MnCo2Ni [P4/mmm] was studied in MACE-MPA-0 (machine-learned potential), where its c44 equals 129.2 GPa, its Poisson's ratio from the Hill-averaged bulk and shear moduli equals 0.269, its vL (polycrystal) equals 5.915 km s⁻¹, its transverse elastic wave velocity in the polycrystal equals 3.325 km s⁻¹ and its θD from the mean sound velocity equals 489.9 K.
Within RPBE, RbLiPb2Cl6 [P4/mmm] (at 3 GPa) is found to have a volume of 34.4 Å3/atom.